{"formula": "Fe2GeP", "sg": "P21/c", "xc": "r2SCAN", "bulk modulus [GPa]": 145}